Calculated properties

1. Nb1 Se8 W3 [No. 25], uniaxial [100] strain of +1.2%: PBE+D3(BJ) density of states N(E) averaged over approximately E_F ± 0.4 eV 0.262 states/eV per atom, E_strain 1.473 meV per atom, tension-positive uniaxial stress 2.025 GPa
2. Al1 B5 Sb6 [No. 189]: PBEsol+D3(BJ) density of states N(E) averaged over approximately E_F ± 0.4 eV 0.133 states/eV per atom
3. C1 Ge1 Si1 Sn1 [No. 156], at p = 16 GPa: PBEsol density of states N(E) averaged over approximately E_F ± 0.4 eV 0.239 states/eV per atom
4. C3 Ge3 Pb2 Si4 [No. 156]: rev-vdW-DF2 density of states N(E) averaged over approximately E_F ± 0.4 eV 0.214 states/eV per atom
5. Nb1 S3 Se5 W3 [No. 6], +1.2% (001) biaxial strain: LDA density of states N(E) averaged over approximately E_F ± 0.4 eV 0.244 states/eV per atom
6. Mo1 O9 W2 [No. 123], at p = 7.5 GPa: PBE density of states N(E) averaged over approximately E_F ± 0.4 eV 0.092 states/eV per atom
7. C6 Mo1 Ta5 [No. 12], +1.8% shear, axes [010] and [001]: revPBE density of states N(E) averaged over approximately E_F ± 0.4 eV 0.342 states/eV per atom
8. Mo3 Pt1 Se5 Te3 [No. 156]: rev-vdW-DF2 density of states N(E) averaged over approximately E_F ± 0.4 eV 0.236 states/eV per atom
9. simple cubic Sn: PBEsol density of states N(E) averaged over approximately E_F ± 0.4 eV 0.547 states/eV per atom, highest Γ-point phonon frequency of the simulation cell 119.3 cm^-1
10. Co2 S6 Ta9 [No. 189], -0.75% (0001) biaxial strain: RPBE density of states N(E) averaged over approximately E_F ± 0.4 eV 0.521 states/eV per atom
11. Al10 Co1 Mo1 [No. 148], uniaxial [1-100] strain of -0.5%: PBE density of states N(E) averaged over approximately E_F ± 0.4 eV 0.453 states/eV per atom
12. Mo6 Pb1 S8 [No. 148], +2.4% (0001) biaxial strain: r²SCAN (remark: doubtful) density of states N(E) averaged over approximately E_F ± 0.4 eV 0.493 states/eV per atom